Calculated properties

La at the Mo(001)/TiN(001) coincidence interface, 0.79 nm² of interface per solute atom, surface cell ratio 8:9, relative rotation 45°, residual TiN strain -0.7% / -0.7% / r2SCAN meta-GGA (remark: not checked against measurements; an idealized interface, with no sites tried inside the TiN) / free-surface segregation energy from a substitutional site in bulk Mo (negative if bound) (solute on the TiN fracture surface): -1.87 eV
vanadium at the coincidence-lattice interface of molybdenum (110) with the (0001) face of β-phase Si₃N₄, 1.05 nm² of interface per solute atom, surface cell ratio 15:2, relative rotation 19.5°, residual Si₃N₄ strain 3.6% / 1.5% / r2SCAN meta-GGA (remark: not checked against measurements; an idealized interface, with no sites tried inside the Si3N4; the fracture surfaces are metastable) / free-surface segregation energy from a substitutional site in bulk Mo (negative if bound) (solute on the Mo fracture surface): -0.05 eV
Sb at the coincidence interface of Mo(110) with Ru(0001), one solute atom per 1.05 nm², matched at 15:16 surface cells, rotated by 24.7°, Ru strained by 3% and 0.9% / r2SCAN meta-GGA (remark: not checked against measurements; an idealized interface, with no sites tried inside the Ru) / free-surface segregation energy from a substitutional site in bulk Mo (negative if bound) (solute on the Ru fracture surface): -2.67 eV